{"compound": "CaTeO₃", "space_group": "No. 14", "method": "HSE06 hybrid DFT", "theoretical lowest direct band-gap energy E_dir [eV]": 4.962}
{"compound": "C₂₂H₁₈N₂O₂S₄", "space_group": "No. 14", "method": "HSE06+D3(BJ)", "theoretical lowest direct band-gap energy E_dir [eV]": 2.153}
{"compound": "C₁₂H₁₂N₂Te₂", "space_group": "No. 2", "system": "at 2 GPa", "method": "rVV10", "theoretical lowest direct band-gap energy E_dir [eV]": 0.964}
{"compound": "AgScTe₂", "space_group": "No. 122", "method": "DFT (PBEsol)", "theoretical lowest direct band-gap energy E_dir [eV]": 1.569}
{"compound": "AgPbI3", "space_group": "Cmcm", "method": "HSE06@PBE", "theoretical lowest direct band-gap energy E_dir [eV]": 2.742}
{"compound": "Cs3RbBr4", "space_group": "Im-3m", "system": "on the lattice of Cs3RbCl4", "method": "rev-vdW-DF2", "theoretical lowest direct band-gap energy E_dir [eV]": 4.535}
{"compound": "10H-ZnS", "method": "LC-ωPBE", "theoretical lowest direct band-gap energy E_dir [eV]": 8.214, "expt.": "ZnS (β, F-43m): band gap 3.66 eV"}
{"compound": "Ga₂SnI₆", "space_group": "No. 146", "method": "r2SCAN+D3(BJ)", "theoretical lowest direct band-gap energy E_dir [eV]": 2.241}
{"compound": "Ag3PO4", "space_group": "P-43n", "system": "-1.6% uniaxial strain along [001]", "method": "WC", "remark": "doubtful: the gap is so narrow that the bands may be crossed or inverted", "theoretical lowest direct band-gap energy E_dir [eV]": 0.215}
{"compound": "MgSe", "space_group": "No. 194", "method": "DFT-LDA", "theoretical lowest direct band-gap energy E_dir [eV]": 1.774, "expt.": "MgSe (zinc blende, F-43m): band gap 4.05 eV (300 K)"}
{"compound": "HgZn₅S₅Se", "space_group": "No. 156", "system": "uniaxial ε_[0001] = -2.4%, ε_⊥ = 0", "method": "AM05", "theoretical lowest direct band-gap energy E_dir [eV]": 1.100}
{"compound": "Cs₃RhF₆", "space_group": "No. 12", "method": "HSE06 hybrid DFT", "theoretical lowest direct band-gap energy E_dir [eV]": 4.694}
{"compound": "C14H14N4O4", "space_group": "P-1", "system": "at 2 GPa", "method": "rVV10", "theoretical lowest direct band-gap energy E_dir [eV]": 1.600}
{"compound": "SrNiSO6", "space_group": "P312", "method": "DD-RSH-CAM", "theoretical lowest direct band-gap energy E_dir [eV]": 3.939}
{"compound": "InGa₆P₃As₄", "space_group": "No. 160", "method": "r2SCAN meta-GGA", "theoretical lowest direct band-gap energy E_dir [eV]": 1.066}
{"compound": "PdTeO₃", "space_group": "No. 11", "system": "(001) biaxial strain, ε = +2%", "method": "DFT-LDA", "theoretical lowest direct band-gap energy E_dir [eV]": 0.880}
{"compound": "C₂₆H₁₆O₂", "space_group": "No. 14", "system": "under biaxial strain of +3% in the (010) plane, other dimensions fixed", "method": "OFR2", "theoretical lowest direct band-gap energy E_dir [eV]": 1.957}
{"compound": "BaTi2O5", "space_group": "Pnma", "system": "-0.75% biaxial strain in the (100) plane", "method": "GW (G0W0 from r2SCAN)", "theoretical lowest direct band-gap energy E_dir [eV]": 5.055}
{"compound": "Be₃Hg₅S₇Se", "space_group": "No. 156", "method": "HSE06 hybrid DFT", "theoretical lowest direct band-gap energy E_dir [eV]": 0.196}
{"compound": "kesterite-type Cu₂ZnSnS₄", "system": "at 8 GPa", "method": "DFT (PBEsol)", "theoretical lowest direct band-gap energy E_dir [eV]": 0.382}
{"compound": "MgPbZn₄Te₆", "space_group": "No. 156", "method": "GW (G0W0 from r2SCAN)", "theoretical lowest direct band-gap energy E_dir [eV]": 1.969}
{"compound": "C₆Cl₄S₆Ru₂", "space_group": "No. 12", "system": "at 2 GPa", "method": "DD-RSH-CAM", "theoretical lowest direct band-gap energy E_dir [eV]": 3.984}
{"compound": "Pb2MgZn3S6", "space_group": "Pm", "system": "on the lattice of Cd2MgZn3S6", "method": "GLLB-SC", "theoretical lowest direct band-gap energy E_dir [eV]": 2.439}
{"compound": "C₁₀H₇Bi₃", "space_group": "No. 2", "system": "keeping the C₁₀H₇Sb₃ lattice", "method": "B3LYP", "remark": "doubtful: the k-mesh, or the interpolation on it, may be too coarse", "theoretical lowest direct band-gap energy E_dir [eV]": 1.400}
{"compound": "In5Ga2AlN8", "space_group": "P3m1", "system": "+3.38% shear strain between [1-100] and [11-20]", "method": "r2SCAN meta-GGA", "theoretical lowest direct band-gap energy E_dir [eV]": 0.443}
{"compound": "CaZn₂S₃", "space_group": "No. 12", "method": "HSE06 hybrid DFT", "theoretical lowest direct band-gap energy E_dir [eV]": 2.780, "m_h* (harmonic average over directions) [m_e]": 0.537}
{"compound": "RbIBr₂", "space_group": "No. 166", "method": "HSE06 hybrid DFT", "theoretical lowest direct band-gap energy E_dir [eV]": 3.276}
{"compound": "Sc₃BN₄", "space_group": "No. 44", "method": "HSE06 hybrid DFT", "theoretical lowest direct band-gap energy E_dir [eV]": 2.866}
{"compound": "Cs₂Li₄Ac₂BiSb₃", "space_group": "No. 8", "method": "r2SCAN+D3(BJ)-ATM", "theoretical lowest direct band-gap energy E_dir [eV]": 1.123}
{"compound": "MgZn₄SSe₄", "space_group": "No. 160", "system": "(10-10) biaxial strain, ε = -0.75%", "method": "GW (G0W0 from r2SCAN)", "theoretical lowest direct band-gap energy E_dir [eV]": 2.869}
{"compound": "CO₂", "space_group": "No. 136", "method": "PBEsol+D3(BJ)", "theoretical lowest direct band-gap energy E_dir [eV]": 6.971}
{"compound": "KCNS", "space_group": "Pbcm", "system": "+3% uniaxial strain along [100]", "method": "HSE06@PBE", "theoretical lowest direct band-gap energy E_dir [eV]": 5.304}